First-principles data

When aqueous-phase Ge–O bond cleavage by H2O in the Ge(OH)2F-OSiH3 model cluster for the oxide of SiGe (3 further explicit waters, in pure water, associative path) is calculated with ωB97M-V/SMD//B3LYP-D4 (remark: this method missed its lab check; the change with temperature is unreliable), the largest free energy barrier at 80 °C measured from the reactants or any preceding minimum is 34.5 kJ mol⁻¹, the log10 of the pseudo-first-order Eyring rate constant per bond in s⁻¹ at 80 °C in pure water is 7.8, the largest free energy barrier at 160 °C measured from the reactants or any preceding minimum is 48.3 kJ mol⁻¹ and the log10 of the pseudo-first-order Eyring rate constant per bond in s⁻¹ at 160 °C in pure water is 7.1.